crystal  symmetry  case  theory  shear elastic modulus [GPa]  elastic modulus [GPa]
GdWB2  C2/m  -  r2SCAN  130  309
rhodium vanadium antimonide Rh2VSb  I4/mmm  -  r2SCAN  95  245
MnCoSn intermetallic  P63/mmc  -  r2SCAN  44  118
GdTi2Ni3Sn3 intermetallic  P3m1  -  r2SCAN  56  143
Ni6Si2As  P-62m  -  PBE  58.4  158
α-NaAlO2  R-3m  -  r2SCAN+rVV10  110  267
Cs2HgFe(CN)6  Fm-3m  -  r2SCAN+rVV10  4  12
cesium potassium arsenide Cs2KAs  F-43m  -  r2SCAN+rVV10  7  19
iron nickel silicide Fe4Ni5Si3  Imm2  -  r2SCAN  51  142
CaNi2Sn2 intermetallic  P21/m  -  PBE  23.3  64
RbB3O5 (rubidium triborate)  P212121  non-spin-polarized  r2SCAN+rVV10  20.6  49.9
Pd4HgZn2Sn intermetallic  P4/mmm  -  r2SCAN  20  57